Formula & System & Theory & Remark & Result \\
\hline
wurtzite ZnO(0001) capacitor with shorted WSi₂(110) electrodes & 8 cation planes thick, tetragonal WSi₂ strained into registry with the film, abrupt monodomain & r2SCAN+rVV10 & this method missed its lab check; the electrode is strained by up to 5.8%; carriers spilled into the film in r2SCAN+rVV10, so barriers and fields reflect a pinned band edge, not the interface; includes any change in the interface's bonding & change in electron Schottky barrier height on polarization reversal (P away from minus toward the electrode) -1.17 eV; effective interfacial screening length -0.057 Å \\
SrNbO₃(001)/wz-GaN(0001)/SrNbO₃(001) heterostructure in short circuit with SrO electrode termination at both interfaces & 8-cation-layer film, SrNbO₃ (cubic perovskite) strained to the film lattice, abrupt monodomain model & LDA on r2SCAN+rVV10 geometries & the same calculation in r2SCAN+rVV10 missed its lab check; an electrode reconstructed; carriers spilled into the film in r2SCAN+rVV10, so barriers and fields reflect a pinned band edge, not the interface; includes any change in the interface's bonding & change in electron Schottky barrier height on polarization reversal (P away from minus toward the electrode) 2.52 eV \\
shorted metal-ferroelectric-metal structure of Pca2_1 HfO₂(001) with Ti-terminated TiN(111) as top and bottom electrodes & 8 cation planes thick, rock-salt TiN strained to fit the film, abrupt single-domain model, polarization counted from cubic fluorite, with 1/2 O removed for each outermost cation at its top interface, at the top electrode & PBEsol on r2SCAN+rVV10 geometries & the same calculation in r2SCAN+rVV10 missed its lab check; electrons in the film probably pin an interface's barrier; includes any change in the interface's bonding & change in electron Schottky barrier height on polarization reversal (P away from minus toward the electrode) 0.68 eV \\
a shorted capacitor of polar (Pca21) HfO2 (001) between Ta(110) electrodes & 8 cation planes thick, bcc Ta strained to fit the film, abrupt single-domain model, polarization counted from cubic fluorite & r2SCAN+rVV10 & this method missed its lab check; includes any change in the interface's bonding & change in electron Schottky barrier height on polarization reversal (P away from minus toward the electrode) -0.69 eV; effective interfacial screening length -0.050 Å \\